Within r2SCAN meta-GGA, CdS in #156 (+1.5% isotropic strain within the (0001) plane) is found to have an a-axis lattice constant of 4.224 Å, a unit-cell edge length c of 33.48 Å, a ρ of 4.638 g cm⁻³, a mean NN distance of 2.556 Å, a shortest bond length from S to its first coordination sphere of 2.555 Å and a longest S bond length in the first coordination shell of 2.565 Å. In experiments on unstrained CdS (greenockite, hexagonal, P63mc), the density is 4.82 g/cm³. HfMnSi2 in Pmn21 was studied in r2SCAN meta-GGA, where its total magnetic moment per atom equals 0.47 μB/atom. Ta2NbCo9 in P-3m1 (+2% biaxial strain in the (10-10) plane, other dimensions held) was studied in PET-MAD-S 1.6 (machine-learned potential), where its energy difference ΔE with respect to the unstrained lattice equals 15.75 meV per atom and its average in-plane stress (σ_xx + σ_yy)/2 (tensile > 0) equals 10.41 GPa. Within DFT (PBE), Sc2InAlN4 in #160 (R3m-ordered, unlike-pair fraction 30%) is found to have a cell volume per atom of 11.2 Å^3/atom.